First-principles data

monoclinic MgZnS2 (Cm, monoclinic) / MACE-MPA-0 (machine-learned potential) / average volume per atom: 21.7 Å^3/atom
orthorhombic Zr3Ge3Ta2C2 (Fmmm, orthorhombic) / HISS / average volume per atom: 16.4 Å^3/atom